NaLiMnIBr<sub>3</sub> (P1, no. 1); r²SCAN; bulk modulus K: 7 GPa
MgAg<sub>2</sub>SiTe<sub>4</sub> (I-42m, no. 121); PBEsol; bulk modulus K: 47 GPa
Li3ClI2 (Imm2); PBEsol; bulk modulus K: 19 GPa
MnAu2Ag (I-4m2); SevenNet-l3i5 (machine-learned potential); bulk modulus K: 113 GPa
Y<sub>4</sub>SnSbSeS (P2/m, no. 10); r²SCAN; bulk modulus K: 69 GPa
Ce<sub>3</sub>UB<sub>3</sub>C<sub>5</sub> (Pmm2, no. 25); SevenNet-0 (machine-learned potential); bulk modulus K: 142 GPa
KHg<sub>2</sub>AlS<sub>4</sub> (I222, no. 23); PBEsol; bulk modulus K: 25 GPa
ordered LaSe<sub>0.75</sub>S<sub>1.25</sub> (P1, no. 1); MACE-MPA-0 (machine-learned potential); bulk modulus K: 70 GPa
BaZnInGa<sub>2</sub> (Imm2, no. 44); PET-OMAD-S (machine-learned potential); bulk modulus K: 47 GPa
SrCaSCl<sub>2</sub> (P2/m, no. 10); rVV10; bulk modulus K: 26 GPa
Pd<sub>5</sub>Se<sub>2</sub> (C2/c, no. 15); MACE-MPA-0 (machine-learned potential); bulk modulus K: 105 GPa
TiPt<sub>2</sub>Al<sub>4</sub> (R-3m, no. 166); PBEsol; bulk modulus K: 155 GPa
TaMo<sub>3</sub>Ge<sub>4</sub>Si<sub>4</sub> (Pm, no. 6); PET-OMAD-S (machine-learned potential); bulk modulus K: 175 GPa
Ni<sub>5</sub>Cu<sub>7</sub> (P3m1, no. 156); SevenNet-0 (machine-learned potential); bulk modulus K: 151 GPa
W5Al6 (Cmmm); EAM (force field); bulk modulus K: 142 GPa
Ag<sub>2</sub>ZnIn<sub>2</sub>S<sub>5</sub> (Cm, no. 8); PET-OMAD-S (machine-learned potential); bulk modulus K: 63 GPa
Au4ZnGe (Fddd); PET-OMat-S (machine-learned potential) (remark: doubtful: it relaxed to a cell whose proportions differ from the given one's by over 8%); bulk modulus K: 79 GPa
LaY2BiTe2 (C2/m); r²SCAN; bulk modulus K: 60 GPa
BaPtAl<sub>2</sub> (R3m, no. 160); SevenNet-0 (machine-learned potential); bulk modulus K: 60 GPa
Y<sub>2</sub>Sc<sub>2</sub>Ag<sub>7</sub>Hg (P1, no. 1); PET-OMat-S (machine-learned potential); bulk modulus K: 77 GPa
Nb<sub>2</sub>WSi<sub>3</sub>Ge<sub>3</sub> (C2, no. 5); r²SCAN; bulk modulus K: 181 GPa
CsMnBiCl<sub>6</sub> (P312, no. 149); PBEsol; bulk modulus K: 15 GPa
Mn2Fe5Co (P-6m2); PBEsol; bulk modulus K: 300 GPa
Lu<sub>5</sub>ScIn<sub>2</sub>O (I4mm, no. 107); MACE-MPA-0 (machine-learned potential); bulk modulus K: 61 GPa